Simulation summary

| Formula | System | Method | Remark | Ground-state IAO charge of In [e] |
|---|---|---|---|---|
| amorphous HfO2 on amorphous In3GaZn2O8 | In atom (bonded to 5 O at 2.11 to 2.25 Å; 2.4 Å from the defect's centre; 0.1 Å into the amorphous In3GaZn2O8 from the interface) at an O vacancy (charge +2; 0.7 Å into the amorphous In3GaZn2O8 from the interface) in a stack | DFT-HSE06 | one small model of the interface | 1.19 |
| a-SiO2-coated a-InGaZnO4 (model structure 2) | In atom (bonded to 1 N at 2.07 Å and 4 O at 2.12 to 2.21 Å; bonded to the added N; 1.2 Å into the amorphous InGaZnO4 from the interface) at an O vacancy with 2 N in place of 2 O beside it (charge 0; 2.6 Å into the amorphous InGaZnO4 from the interface) in a stack | DFT-HSE06 | one small model of the interface; includes a wider rearrangement of the stack; atoms move off their sites | 1.17 |